First-principles data

optB88-vdW predicts that tetragonal Ti₄P₅ (titanium phosphide) in I4/m has a density of states N(E) averaged over approximately E_F ± 0.2 eV of 0.412 states/eV per atom.

optB88-vdW predicts that orthorhombic intermetallic SrMg₂Hg₆ in Immm (ε_biax = +2.4% in the (001) plane) has a density of states N(E) averaged over approximately E_F ± 0.2 eV of 0.329 states/eV per atom.

DFT-HSE06 gives tetragonal intermetallic MgZrHg in P4/nmm (cell parameters taken from MgZrZn) a density of states N(E) averaged over approximately E_F ± 0.2 eV of 0.433 states/eV per atom.

DFT-r2SCAN predicts that tetragonal intermetallic Hf₅TaAg₂ in P4̄m2 (uniaxial strain ∥ [001]: +1.2%) has a density of states N(E) averaged over approximately E_F ± 0.2 eV of 0.865 states/eV per atom, a strain energy of 1.982 meV atom⁻¹ and a longitudinal stress in uniaxial tension (+) or compression (−) of 2.664 GPa.

DFT-PBEsol predicts that monoclinic Hf₂CoNiSi₄ (hafnium cobalt nickel silicide) in Pm (cell parameters taken from Ti₂CoNiSi₄) has a density of states N(E) averaged over approximately E_F ± 0.2 eV of 0.305 states/eV per atom.

DFT-r2SCAN predicts that hexagonal intermetallic YPdTl in P6̄2m has a density of states N(E) averaged over approximately E_F ± 0.2 eV of 0.663 states/eV per atom.

AM05 predicts that tetragonal intermetallic TaPtNi₂ in P4/mmm has a density of states N(E) averaged over approximately E_F ± 0.2 eV of 1.284 states/eV per atom and a ⟨v_F⟩ of 1.881 10⁵ m/s.

HSEsol gives tetragonal Pt₄S (platinum sulfide) in P4̄2₁c (at p = 10 GPa) a density of states N(E) averaged over approximately E_F ± 0.2 eV of 0.253 states/eV per atom.

DFT-PBEsol gives trigonal NaTiS₂ (sodium titanium disulfide) in P3̄m1 (at p = 5 GPa) a density of states N(E) averaged over approximately E_F ± 0.2 eV of 0.501 states/eV per atom and a ⟨v_F⟩ of 3.731 10⁵ m/s.

r2SCAN+D3(BJ) gives TiAsSe4 in P2/m (on the lattice of TiAsS4) a density of states N(E) averaged over approximately E_F ± 0.2 eV of 0.373 states/eV per atom.

DFT-r2SCAN gives hexagonal intermetallic Ni₇Sn in P6̄m2 (ε_biax = -3.6% in the (0001) plane) a density of states N(E) averaged over approximately E_F ± 0.2 eV of 1.115 states/eV per atom, a spin polarisation near the Fermi level of -63.08 %, a maximum spin magnetic moment on a single atom of 0.682 Bohr magnetons, a strain energy of 38.74 meV atom⁻¹ and a direction-averaged in-plane stress σ_ip (positive for tension) of -16.18 GPa.

DFT (LDA) predicts that rhombohedral intermetallic MgTi₃Ru₄ in R3̄m (biaxially strained by +2% in the (0001) plane, cell otherwise fixed) has a density of states N(E) averaged over approximately E_F ± 0.2 eV of 0.704 states/eV per atom.

DFT-PBEsol gives monoclinic Ta₂Nb₂C₅ (tantalum niobium carbide) in Cm (ε_biax = +2.4% in the (001) plane) a density of states N(E) averaged over approximately E_F ± 0.2 eV of 0.415 states/eV per atom, a strain energy of 21.52 meV atom⁻¹ and a direction-averaged in-plane stress σ_ip (positive for tension) of 12.17 GPa.

DFT-HSE06 gives monoclinic intermetallic Mn₆ZnSn in Pm (at p = 8 GPa) (remark: doubtful: the cells may be in different spin or electronic states, so their differences needn't come from the stated change) a density of states N(E) averaged over approximately E_F ± 0.2 eV of 0.330 states/eV per atom and a maximum spin magnetic moment on a single atom of 3.715 Bohr magnetons.

DFT-HSE06 gives monoclinic La₄As₂SbBi in P2/m (uniaxial strain ∥ [100]: +2.4%) a density of states N(E) averaged over approximately E_F ± 0.2 eV of 0.058 states/eV per atom.

SG4 gives tetragonal intermetallic Au₂Ag₂Ga in P4/mbm a density of states N(E) averaged over approximately E_F ± 0.2 eV of 0.320 states/eV per atom and an energy relative to the C2/c phase of 96.47 meV atom⁻¹.

PBEsol+SOC predicts that Mg4RuAu3 in P4/mmm has a density of states N(E) averaged over approximately E_F ± 0.2 eV of 0.574 states/eV per atom.

SCAN predicts that tetragonal MgPt₄PdSb (magnesium platinum palladium antimonide) in P4/mmm has a density of states N(E) averaged over approximately E_F ± 0.2 eV of 0.370 states/eV per atom.

BLYP predicts that trigonal intermetallic PtCu₅Al₄ in P3m1 (ε_biax = -1.2% in the (0001) plane) (remark: doubtful) has a density of states N(E) averaged over approximately E_F ± 0.2 eV of 0.287 states/eV per atom.

DFT-PBEsol predicts that Bi2SbS2 in C2/m (on the lattice of Bi2AsS2) has a density of states N(E) averaged over approximately E_F ± 0.2 eV of 0.117 states/eV per atom.

DFT (LDA) predicts that cubic TaNb₃C₄ (tantalum niobium carbide) in Pm3̄m has a density of states N(E) averaged over approximately E_F ± 0.2 eV of 0.338 states/eV per atom.

OFR2 gives SnZr2Se3Te2S in Cm a density of states N(E) averaged over approximately E_F ± 0.2 eV of 0.242 states/eV per atom.

DFT-HSE06 gives orthorhombic CuRb₂Po₂ in Ibam a density of states N(E) averaged over approximately E_F ± 0.2 eV of 0.637 states/eV per atom.

DFT-r2SCAN gives monoclinic intermetallic LaZnSn₂ in P2₁/m a density of states N(E) averaged over approximately E_F ± 0.2 eV of 0.386 states/eV per atom.